First-principles data

When a Si dangling bond (backed by three N) near the interface of SiO2 on Si3N4 (model 2) (5.4 Å into the a-Si3N4 from interface 1) is calculated with HSE06 (remark: one site in one model; shallow levels aren't counted; the defect moves or rebonds away from this site), the stable charge state at the a-Si3N4 VBM is 1 e and the defect charge state with the Fermi level at the conduction band edge of amorphous Si3N4 is -1 e.